DFT results

- orthorhombic W₅CoRu₅Pt (Imm2, #44): GGA-PBEsol volume 14.2 Å³/atom
- rhombohedral V₂Cr₃Ru (R3̄m, #166): MACE-MPA-0 (machine-learned potential) GH 70.13 GPa, Young's modulus (Voigt–Reuss–Hill average) 187.3 GPa, elastic modulus C11 279.0 GPa, elastic modulus C12 150.5 GPa, elastic modulus C13 141.2 GPa, elastic modulus C33 281.4 GPa